aqueous cleavage of the Si-B bond of SiH2(OH)-BH3⁻ (a cluster model of boron-doped silicon) by HF with H3O⁺, explicit solvation by 3 extra waters, 1 molar etchant in preassociated form, direct channel, not via an adduct by LC-ωPBE-D3(BJ)/SMD//B3LYP-D4 (remark: this method missed its lab check) -> ΔG_RC relative to isolated reactants (T = 25 °C) 8.2 kJ/mol, ΔG‡ of the first step (H transfer) measured from the separated reactants at 25 °C 64.2 kJ/mol, Gibbs energy of the uncleaved intermediate referenced to infinitely separated reactants at 25 °C -10.6 kJ/mol, Gibbs energy of the second transition state relative to the separated reactants (Si-F forms, Si-B breaks and 2 H transfers, 25 °C) 4.7 kJ/mol, Gibbs free energy change from the separated reactants to the product complex at 25 °C -87.3 kJ/mol
aqueous cleavage of the Si-O bond of SiH(SiH3)2-OH (a cluster model of silicon) by acid hydrolysis with H3O⁺, 3 additional explicit H₂O, etchant at 1 mol L⁻¹, associative reaction path by ωB97M-V/C-PCM//B3LYP-D4 (remark: this method missed its lab check; probably too high, as the hydronium must stay beside the bond) -> ΔG_RC relative to isolated reactants (T = 25 °C) 34.3 kJ/mol, first transition-state free energy with respect to infinitely separated reactants (silicon–oxygen bond formation and hydrogen transfer, 25 °C) 50.1 kJ/mol, G_rel of the intermediate (adduct, 25 °C, separated reactants as reference) 42.7 kJ/mol, ΔG(separated reactants → TS2) for Si–O bond cleavage with transfer of hydrogen at 25 °C 49.8 kJ/mol, Gibbs free energy change from the separated reactants to the product complex at 25 °C 35.5 kJ/mol
hydrolysis of the Ge-H bond of Ge(SiH₃)₃-H (a cluster model of SiGe) by water assisted by NH₃ in aqueous solution, adduct-free direct pathway, 1 M etchant, 3 added explicit waters by ωB97M-V/C-PCM//B3LYP-D4 (remark: this method missed its lab check) -> ΔG_RC relative to isolated reactants (T = 25 °C) 35.2 kJ/mol, G(TS) − ΣG(isolated reactants) at 25 °C for Ge–O formation and Ge–H scission with H transfer 155.7 kJ/mol, Gibbs free energy change from the separated reactants to the product complex at 25 °C 39.3 kJ/mol
wet-etch Ti-N bond cleavage of Ti(NH₂)₃-NHTi(NH₂)₃ by aqueous HCl (cluster model of a nitrogen-rich nitride of Ti), explicit solvation by 3 extra waters, 1 molar etchant in preassociated form, direct channel, not via an adduct by LC-ωPBE-D3(BJ)/SMD//B3LYP-D4 (remark: this method missed its lab check; includes the metal's uptake of water; the metal may hold too few waters; forms with a further bridge, which can be much lower, were left out) -> ΔG_RC relative to isolated reactants (T = 25 °C) -471.1 kJ/mol, ΔG_TS relative to the free reactants for Ti–N bond scission at 25 °C -397.1 kJ/mol, Gibbs free energy change from the separated reactants to the product complex at 25 °C -448.0 kJ/mol